compound  space group  system  functional  remark  result
bare, unpassivated NiSi(010) (space group No. 62, Pnma setting, b shortest)  -  surface Si atom (bonded to 4 Ni and Si, and to N of the adsorbate; 0.2 Å above the adsorbate-free surface's top heavy atom; one of 2 alike) beside intact adsorbed Zr(NEtMe)4, areal coverage of 0.44 per square nanometer  r2SCAN on r2SCAN+rVV10 geometries  the thin slab distorts; the surface is metastable, as it has a lower form; partly dissociated, with a bond stretched by over 18%  Bader charge on Si in the ground state 0.84 e; Bader atomic charge q(Si) in the core-hole final state, hole charge counted 0.12 e
hydroxylated ZnO(10-10) surface of wurtzite with 3.0 terminal OH, 3.0 bridging OH and 3.0 H2O molecules per nm²  -  Si atom (in Cl5Si2; bonded to 2 Cl and Si, and to O of the surface) of the adsorbed product of the step O-H* + Si2Cl6 → O-Si(SiCl3)Cl2* + HCl (SiCl3 = trichlorosilyl), areal coverage of 0.75 per square nanometer  r2SCAN on r2SCAN+rVV10 geometries  the product may have lower forms  Bader charge on Si in the ground state 2.46 e; Bader atomic charge q(Si) in the core-hole final state, hole charge counted 1.69 e; adsorbate Bader electron gain in the core-hole state (overstates charge transfer) 0.27
Si0.5Ge0.5(100) passivated with OH on the Si end and H on the Ge end of every dimer, switching sides from one dimer to the next in the row  -  surface Si atom (bonded to O and Ge, and to F and Cl of the adsorbate; 0.5 Å above the adsorbate-free surface's top heavy atom) beside reacted ClF3 (split into Cl (on Si) and 3 × F (on Si)), areal coverage of 0.82 per square nanometer  r2SCAN on r2SCAN+rVV10 geometries  one random arrangement of the alloy; other products may be lower  Bader charge on Si in the ground state 2.40 e; Bader atomic charge q(Si) in the core-hole final state, hole charge counted 2.10 e
quartz (SiO2)  P3_221, no. 154  gallium–sodium defect pair (Ga_Si–Na_i), charge state 0  DFT (r2SCAN)  -  net Bader charge of one silicon atom located 4.2 Å from the centre of the defect 3.25 e